Simulation summary

## Br1 C7 Ga4 Sc2 Zr10 (space group P6_3/mmc, No. 194)
r2SCAN meta-GGA results
calculated band gap: 0.00 eV

## Au1 Ba2 I3 (space group P2_1/m, No. 11), (201) surface plane
r2SCAN+rVV10 results
surface energy: 0.36 J/m²

## HfTaPd6 (space group P63/mmc), (0001) surface
r2SCAN meta-GGA results
surface energy: 1.76 J/m²

## Hf14 Li7 N18 (space group C2/m, No. 12)
r2SCAN meta-GGA results
volume: 10.8 Å³ per atom